Computed values

orthorhombic HfO₂ [Pca2₁, #29], Ti replacing Hf, charge +2, spin 1, about C1 symmetry, nucleus: Hf with 7 O at 2.10 to 2.22 Å, 3.26 Å from the atom with the most spin by DD-PBE0 on HSE06 geometries (remark: a lower, rearranged state exists; the electron may be partly the host's own) → spin-up minus spin-down electron count in the atom's Voronoi cell -0.008 electrons
3C-SiC [F-43m], Sc on Si's site, 3C polytype, charge 0, spin 1/2, about C3v symmetry, nucleus: Si with 4 C at 1.88 Å, 4.53 Å from the atom with the most spin, mean of 3 alike by DFT-HSE06 → spin-up minus spin-down electron count in the atom's Voronoi cell 0.008 electrons, s-orbital spin population in the atom's PAW sphere 0.001 electrons, p-orbital spin population in the atom's PAW sphere 0.004 electrons, N_d↑ − N_d↓ in the atom's PAW sphere 0.002 electrons